| crystal | space group | case | method | result |
|---|---|---|---|---|
| Mg5Au4Sn | No. 123 | 119Sn Mössbauer spectrum | r2SCAN | Sn IS vs. CaSnO3 or SnO2 2.50 mm/s; QS(Sn) 0.46 mm/s; EFG Vzz (Sn) -5.50 ×10²¹ V/m²; tin electric field gradient (EFG) asymmetry parameter 0.00 |
| Sr8Au2Sn | No. 12 | 119Sn Mössbauer spectrum | r2SCAN | Sn IS vs. CaSnO3 or SnO2 1.94 mm/s; QS(Sn) -0.84 mm/s; EFG Vzz (Sn) 9.26 ×10²¹ V/m²; tin electric field gradient (EFG) asymmetry parameter 0.78 |
| RhSnSb | No. 14 | 119Sn Mössbauer spectrum | r2SCAN | Sn IS vs. CaSnO3 or SnO2 2.16 mm/s; QS(Sn) 1.79 mm/s; EFG Vzz (Sn) -21.4 ×10²¹ V/m²; tin electric field gradient (EFG) asymmetry parameter 0.25 |
| Na2USn2S6 | No. 12 | 119Sn Mössbauer spectrum | r2SCAN+rVV10 | Sn IS vs. CaSnO3 or SnO2 3.66 mm/s; QS(Sn) -0.33 mm/s; EFG Vzz (Sn) 4.00 ×10²¹ V/m²; tin electric field gradient (EFG) asymmetry parameter 0.03 |
| CaSn2F6 | No. 15 | 119Sn Mössbauer spectrum | r2SCAN | Sn IS vs. CaSnO3 or SnO2 3.30 mm/s; QS(Sn) 1.59 mm/s; EFG Vzz (Sn) -19.0 ×10²¹ V/m²; tin electric field gradient (EFG) asymmetry parameter 0.27 |
| La3AuSnSe7 | P63 | 119Sn Mössbauer spectrum | r2SCAN+rVV10 | Sn IS vs. CaSnO3 or SnO2 1.60 mm/s; QS(Sn) 0.23 mm/s; EFG Vzz (Sn) -2.82 ×10²¹ V/m²; tin electric field gradient (EFG) asymmetry parameter 0.00 |
| K2SnF6·H2O | No. 70 | 119Sn Mössbauer spectrum | r2SCAN | Sn IS vs. CaSnO3 or SnO2 -0.26 mm/s; QS(Sn) -0.37 mm/s; EFG Vzz (Sn) 4.32 ×10²¹ V/m²; tin electric field gradient (EFG) asymmetry parameter 0.36 |
| Ba13Sn8Si6P22 | I-42m | 119Sn Mössbauer spectrum | r2SCAN+rVV10 | Sn IS vs. CaSnO3 or SnO2 2.46 mm/s; QS(Sn) 1.44 mm/s; EFG Vzz (Sn) -17.1 ×10²¹ V/m²; tin electric field gradient (EFG) asymmetry parameter 0.30 |
| YCuSnSe2S | No. 63 | 119Sn Mössbauer spectrum | r2SCAN | Sn IS vs. CaSnO3 or SnO2 4.01 mm/s; QS(Sn) 0.35 mm/s; EFG Vzz (Sn) -4.24 ×10²¹ V/m²; tin electric field gradient (EFG) asymmetry parameter 0.15 |
| Fr2SnBi2 | No. 72 | 119Sn Mössbauer spectrum | r2SCAN+rVV10 | Sn IS vs. CaSnO3 or SnO2 2.02 mm/s; QS(Sn) 0.07 mm/s; EFG Vzz (Sn) -0.81 ×10²¹ V/m²; tin electric field gradient (EFG) asymmetry parameter 0.73 |
| Ca5SnS6 | C2/m | 119Sn Mössbauer spectrum | r2SCAN | Sn IS vs. CaSnO3 or SnO2 4.14 mm/s; QS(Sn) -0.03 mm/s; EFG Vzz (Sn) 0.41 ×10²¹ V/m²; tin electric field gradient (EFG) asymmetry parameter 0.01 |
| Mg3In2Sn2 | No. 12 | 119Sn Mössbauer spectrum | r2SCAN | Sn IS vs. CaSnO3 or SnO2 2.15 mm/s; QS(Sn) -0.60 mm/s; EFG Vzz (Sn) 7.19 ×10²¹ V/m²; tin electric field gradient (EFG) asymmetry parameter 0.01 |
| KSnSbTe3 | No. 11 | 119Sn Mössbauer spectrum | r2SCAN+rVV10 | Sn IS vs. CaSnO3 or SnO2 2.80 mm/s; QS(Sn) 0.79 mm/s; EFG Vzz (Sn) -9.53 ×10²¹ V/m²; tin electric field gradient (EFG) asymmetry parameter 0.01 |
| Mg8RuSn2 | No. 71 | 119Sn Mössbauer spectrum | r2SCAN | Sn IS vs. CaSnO3 or SnO2 1.99 mm/s; QS(Sn) 0.61 mm/s; EFG Vzz (Sn) -7.27 ×10²¹ V/m²; tin electric field gradient (EFG) asymmetry parameter 0.20 |
| Ni4Zn3Sn | No. 139 | 119Sn Mössbauer spectrum | r2SCAN | Sn IS vs. CaSnO3 or SnO2 1.31 mm/s; QS(Sn) 0.34 mm/s; EFG Vzz (Sn) -4.05 ×10²¹ V/m²; tin electric field gradient (EFG) asymmetry parameter 0.00 |
| V6CoSn | No. 200 | 119Sn Mössbauer spectrum | r2SCAN | Sn IS vs. CaSnO3 or SnO2 1.51 mm/s; QS(Sn) 0.06 mm/s; EFG Vzz (Sn) -0.61 ×10²¹ V/m²; tin electric field gradient (EFG) asymmetry parameter 0.85 |
| HfTa2Sn | No. 11 | 119Sn Mössbauer spectrum | r2SCAN | Sn IS vs. CaSnO3 or SnO2 1.58 mm/s; QS(Sn) 0.24 mm/s; EFG Vzz (Sn) 2.55 ×10²¹ V/m²; tin electric field gradient (EFG) asymmetry parameter 0.97 |
| Cs2MnSnS4 | Fddd | 119Sn Mössbauer spectrum | r2SCAN+rVV10 | Sn IS vs. CaSnO3 or SnO2 1.25 mm/s; QS(Sn) 0.24 mm/s; EFG Vzz (Sn) -2.72 ×10²¹ V/m²; tin electric field gradient (EFG) asymmetry parameter 0.59 |
| Ba3SnN | P63/mmc | 119Sn Mössbauer spectrum | r2SCAN+rVV10 | Sn IS vs. CaSnO3 or SnO2 2.06 mm/s; QS(Sn) -0.34 mm/s; EFG Vzz (Sn) 4.11 ×10²¹ V/m²; tin electric field gradient (EFG) asymmetry parameter 0.00 |
| HfZr2Sn2 | No. 127 | 119Sn Mössbauer spectrum | r2SCAN | Sn IS vs. CaSnO3 or SnO2 1.69 mm/s; QS(Sn) -0.78 mm/s; EFG Vzz (Sn) 9.10 ×10²¹ V/m²; tin electric field gradient (EFG) asymmetry parameter 0.41 |
| La3Rh9Sn3Si2 | P-62m | 119Sn Mössbauer spectrum | r2SCAN | Sn IS vs. CaSnO3 or SnO2 1.51 mm/s; QS(Sn) -0.54 mm/s; EFG Vzz (Sn) 6.52 ×10²¹ V/m²; tin electric field gradient (EFG) asymmetry parameter 0.15 |
| Sc5SnTe5 | No. 12 | 119Sn Mössbauer spectrum | r2SCAN+rVV10 | Sn IS vs. CaSnO3 or SnO2 1.89 mm/s; QS(Sn) -0.26 mm/s; EFG Vzz (Sn) 3.09 ×10²¹ V/m²; tin electric field gradient (EFG) asymmetry parameter 0.19 |
| Ba2Pd4GaSn | No. 164 | 119Sn Mössbauer spectrum | r2SCAN | Sn IS vs. CaSnO3 or SnO2 1.64 mm/s; QS(Sn) -1.26 mm/s; EFG Vzz (Sn) 15.2 ×10²¹ V/m²; tin electric field gradient (EFG) asymmetry parameter 0.00 |
| La3CuAl3Sn2 | No. 189 | 119Sn Mössbauer spectrum | r2SCAN | Sn IS vs. CaSnO3 or SnO2 1.97 mm/s; QS(Sn) 1.66 mm/s; EFG Vzz (Sn) -20.0 ×10²¹ V/m²; tin electric field gradient (EFG) asymmetry parameter 0.00 |
| MnCoSn4 | No. 97 | 119Sn Mössbauer spectrum | r2SCAN | Sn IS vs. CaSnO3 or SnO2 2.18 mm/s; QS(Sn) 0.87 mm/s; EFG Vzz (Sn) -10.5 ×10²¹ V/m²; tin electric field gradient (EFG) asymmetry parameter 0.11 |
| TiSnSe3 | Pnma | 119Sn Mössbauer spectrum | r2SCAN+rVV10 | Sn IS vs. CaSnO3 or SnO2 3.27 mm/s; QS(Sn) 0.87 mm/s; EFG Vzz (Sn) -10.0 ×10²¹ V/m²; tin electric field gradient (EFG) asymmetry parameter 0.50 |
| CeNiSnH | Pnma | 119Sn Mössbauer spectrum | r2SCAN | Sn IS vs. CaSnO3 or SnO2 1.83 mm/s; QS(Sn) -1.11 mm/s; EFG Vzz (Sn) 13.1 ×10²¹ V/m²; tin electric field gradient (EFG) asymmetry parameter 0.41 |
| Li2ThSnCl8 | P-1 | 119Sn Mössbauer spectrum | r2SCAN+rVV10 | Sn IS vs. CaSnO3 or SnO2 4.35 mm/s; QS(Sn) 0.84 mm/s; EFG Vzz (Sn) -9.37 ×10²¹ V/m²; tin electric field gradient (EFG) asymmetry parameter 0.74 |
| SrSnTa2O7 | I-4m2 | 119Sn Mössbauer spectrum | r2SCAN | Sn IS vs. CaSnO3 or SnO2 4.18 mm/s; QS(Sn) -0.24 mm/s; EFG Vzz (Sn) 2.87 ×10²¹ V/m²; tin electric field gradient (EFG) asymmetry parameter 0.00 |
| RhPdCuSn | No. 216 | 119Sn Mössbauer spectrum | r2SCAN | Sn IS vs. CaSnO3 or SnO2 1.33 mm/s; QS(Sn) 0.00 mm/s |
| Ca5Zn2Sn | No. 140 | 119Sn Mössbauer spectrum | r2SCAN | Sn IS vs. CaSnO3 or SnO2 1.85 mm/s; QS(Sn) -0.24 mm/s; EFG Vzz (Sn) 2.85 ×10²¹ V/m²; tin electric field gradient (EFG) asymmetry parameter 0.00 |
| La4SnBi2Se | No. 10 | 119Sn Mössbauer spectrum | r2SCAN+rVV10 | Sn IS vs. CaSnO3 or SnO2 2.02 mm/s; QS(Sn) 0.16 mm/s; EFG Vzz (Sn) -1.95 ×10²¹ V/m²; tin electric field gradient (EFG) asymmetry parameter 0.18 |